Calculated properties

reactant-side complex (gas-phase ligand exchange, YCl$_{3}$ + Zn(C$_{2}$H$_{5}$)$_{2}$ → Y(C$_{2}$H$_{5}$)Cl$_{2}$ + Zn(C$_{2}$H$_{5}$)Cl), singlet | ωB97X-D3(BJ) | S$_{rel}$ (298 K, 1 bar, separated reactants as zero) -178.6 J/(mol K) | yttrium–carbon interatomic distance for the additional bond joining the reactants 2.82 Å | Mayer bond order of the extra yttrium–carbon bond connecting the two reactant fragments 0.15 | chlorine–zinc interatomic distance for the additional bond joining the reactants 2.74 Å | Mayer bond order of the extra chlorine–zinc bond connecting the two reactant fragments 0.19 | Hirshfeld group charge Q of the atoms originating from the first reactant -0.18 e